{"compound": "tetragonal ordered Hg0.75Cd0.25S", "space_group": "I-42m", "method": "derived from HSE06, and from the study of doping limits (r2SCAN+rVV10, against HSE06's band edges)", "width of the Fermi-level window between the doping limits [eV]": 1.67}
{"compound": "Cs4Sc14S21", "space_group": "C2/m", "method": "r2SCAN+rVV10", "formation energy [eV per atom]": -2.1}
{"compound": "AgCuBeSiTe4", "space_group": "I-4", "method": "r2SCAN+rVV10", "B0 [GPa]": 58}
{"compound": "Sr16Hf7TeO32", "space_group": "P1", "method": "PBE0", "average volume per atom [Å3/atom]": 15}
{"compound": "tetragonal Ta2CsO2", "space_group": "I4/mmm", "method": "DFT (r2SCAN)", "net magnetic moment μ [μ_B/atom]": 0.0}
{"compound": "monoclinic Ir3Co2", "space_group": "C2/m", "system": "(112)-oriented surface", "method": "DFT (r2SCAN)", "work function [eV]": 5.2}
{"compound": "monoclinic Hf2Sc2SrN5", "space_group": "C2/m", "method": "a learned potential, on a structure that the potential relaxed and DFT didn't", "MLIP-relaxed volume (no DFT relaxation) [Å3/atom]": 12.48, "formation energy from a machine-learning potential on its own relaxed structure without DFT relaxation [eV per atom]": -1.790, "ML-potential decomposition energy (negative if stable, structure relaxed by the potential and not by DFT) [meV/atom]": 93}
{"compound": "K16ZnO2(CN2)7", "space_group": "C2/m", "method": "r2SCAN+rVV10", "net magnetic moment μ [μ_B/atom]": 0.0}
{"compound": "rhombohedral In2Ba3O6", "space_group": "R-3c", "method": "hybrid DFT (HSE06)", "formation energy [eV per atom]": -2.2}
{"compound": "Rb2HfO2(O2)", "space_group": "Cmcm", "method": "hybrid DFT (HSE06)", "theoretical direct band gap [eV]": 5.13, "theoretical band-gap energy (incl. SOC) [eV]": 5.12}
{"compound": "tetragonal HfRb2SI4", "space_group": "P4/mmm", "method": "r2SCAN+rVV10", "volumetric mass density [g/cc]": 4.54, "formation energy with respect to competing phases [meV/atom]": 53, "crystal binding energy relative to isolated atoms [eV per atom]": 3.65}
{"compound": "tetragonal Pt3RuNb4", "space_group": "I4/mmm", "method": "DFT (r2SCAN)", "formation energy [eV per atom]": -0.6}
{"compound": "monoclinic CoHo3I3", "space_group": "P21/m", "system": "(001)-oriented surface", "method": "DFT (r2SCAN)", "H2 adsorption energy ΔE_ads in the molecular state from r2SCAN [eV]": -0.06}
{"compound": "orthorhombic MgCs2S3", "space_group": "Pbcm", "method": "r2SCAN+rVV10", "formation energy [eV per atom]": -1.3}
{"compound": "orthorhombic Mo2CrSc2O12", "space_group": "Fmm2", "method": "r2SCAN+rVV10", "net magnetic moment μ [μ_B/atom]": 0.0}
{"compound": "LiRh3Au4In8", "space_group": "Pm-3m", "method": "DFT (r2SCAN)", "theoretical E_gap [eV]": 0.0}